Calculated properties

Task: estimate the r2SCAN+U+rVV10 result for MnF2·2H2O in C2/m.
Answer: electron occupation of the 2p subshell per fluorine atom 5.7 and DOS-weighted average of E − E_VBM over occupied F 2p states -4.32 eV

Task: estimate the r²SCAN result for TlIn4S5Br in P21/m.
Answer: electron occupation of the 3p subshell per sulfur atom 4.6, DOS-weighted average of E − E_VBM over occupied S 3p states -2.40 eV, electron occupation of the 4p subshell per bromine atom 5.3 and DOS-weighted average of E − E_VBM over occupied Br 4p states -2.53 eV

Q: What does r²SCAN give for ScTa4B6 in Cmmm?
A: The electron occupation of the 3d subshell per scandium atom is 2.0, the EF-referenced center of mass of the occupied Sc 3d partial DOS is -2.96 eV, the electron occupation of the 5d subshell per tantalum atom is 3.9, the EF-referenced center of mass of the occupied Ta 5d partial DOS is -3.10 eV, the electron occupation of the 2p subshell per boron atom is 2.5 and the EF-referenced center of mass of the occupied B 2p partial DOS is -4.35 eV.

Task: estimate the r²SCAN result for NpCu4Al8 in I4/mmm.
Answer: electron occupation of the 6d subshell per neptunium atom 3.1, EF-referenced center of mass of the occupied Np 6d partial DOS -3.17 eV, electron occupation of the 5f subshell per neptunium atom 4.2, EF-referenced center of mass of the occupied Np 5f partial DOS -1.16 eV, electron occupation of the 3d subshell per copper atom 9.7 and EF-referenced center of mass of the occupied Cu 3d partial DOS -4.28 eV